Crystal; Space group; Case; Theory; Remark; Result
Ca2MoO6Ta; P21/m, no. 11; -; Boltzmann equation in r²SCAN+U; without scattering by spins; "lattice thermal conductivity anisotropy κ_max/κ_min at 300 K (r2SCAN+U, BTE) 1.06; r2SCAN+U BTE phonon thermal conductivity κph in the direction of poorest heat conduction at 300 K 5.21 W m⁻¹ K⁻¹; κl,avg (300 K, phonon BTE, r2SCAN+U) 5.35 W m⁻¹ K⁻¹; average lattice thermal conductivity at 300 K for a grain size of 20 nm (r2SCAN+U) 2.73 W m⁻¹ K⁻¹"
Mo3W; Fm-3m, no. 225; -; r2SCAN meta-GGA; -; mean atomic volume 16 Å³ per atom
Ag2CdSiS4; Pmn21; -; an NMR calculation (GIPAW in r²SCAN-L); -; ¹¹³Cd CSA span Ω (Herzfeld–Berger convention) 83.4 ppm
AgAlMg2Te4; I-42m, no. 121; bands: r2scan, direction: fastest, kelvin: 300, field: 20, length: 50; Monte Carlo on r²SCAN's valleys; -; "maximum of the electron velocity–field curve 1.26 10⁷ cm/s; field strength at which the electron drift velocity rises to 90% of its maximum 24 kV/cm; electric field at peak electron drift velocity 34 kV/cm; drop in electron drift velocity from its peak to its value at twice the peak field 21 %; electron drift velocity at 20 kV/cm 1.03 10⁷ cm/s; average electron energy at 20 kV/cm 0.071 eV"